Within PBEsol+SOC, AgErS2 (space group R-3m) (on the lattice of KErS2) is found to have a net magnetic moment of 0.70 μB/atom.